rev-vdW-DF2 gives CH2CH2OH adsorbed on Mo(110) precovered with 10.7 F per nm² (1.12 nm² cell) (remark: the layer has a lower arrangement that the search missed) a shortest bond from adsorbate C to surface Mo of 2.33 Å, a shortest bond from adsorbate O to surface Mo of 2.17 Å, a longest C-H bond length within the adsorbate of 1.11 Å, a C-C bond length within the adsorbate of 1.52 Å, a C-O bond length within the adsorbate of 1.47 Å and a O-H bond length within the adsorbate of 0.99 Å.